[PBEsol] Pd3Si (Pnma, orthorhombic), r2SCAN structure, axes c < a < b: specific Sharvin conductance, (111) plane = 0.243 ×10¹⁵ S/m²
[HSE06-D3(BJ)//r2SCAN+rVV10] otherwise clean GaP(001)-2×4 with mixed dimers, reaction PH3(g) + CH3* → PH2* + CH4(g) (exchange with a surface group; the molecule's H atom bonds to the surface group's C atom, and the rest of the molecule stays on the surface) at a surface Ga atom, a neighbouring P bears H, 2.36 nm² cell (remark: not checked against measurements): adsorption energy prior to reaction, negative for binding = -0.77 eV, E(separated products) − E(separated reactants) = -0.96 eV, E_rxn with the gaseous product still adsorbed, relative to the separated reactants = -1.11 eV, product desorption energy = 0.15 eV
[transition-state theory on r2SCAN+rVV10] 2×2 adatom structure of clean Si(111), reaction BH3(g) → BH2* + H* (dissociative adsorption; BH2 goes to the Si rest atom and H to the Si adatom) at an adatom and the nearest rest atom (bare Si and bare Si), 1.54 nm² cell (remark: this method missed its lab check on barriers): log10 of the rate constant in s⁻¹ from the adsorbed state at 400 °C = 7.4, log10 of the rate constant in s⁻¹ from the adsorbed state at 600 °C = 8.5, log10 of the rate constant in s⁻¹ from the adsorbed state at 800 °C = 9.2, log10 of the rate constant in s⁻¹ from the adsorbed state at 1000 °C = 9.7
[scalar-relativistic r2SCAN] single gas-phase pair of neutral Ar and Ba atoms, lowest electronic state found, spin-unrestricted: ⟨S²⟩ value at R = 1.2 Å = 6.01, ⟨S²⟩ value at R = 1.3 Å = 1.00, ⟨S²⟩ value at R = 1.4 Å = 2.00, ⟨S²⟩ value at R = 1.5 Å = 2.00, ⟨S²⟩ value at R = 1.6 Å = 0.00, ⟨S²⟩ value at R = 1.8 Å = 0.00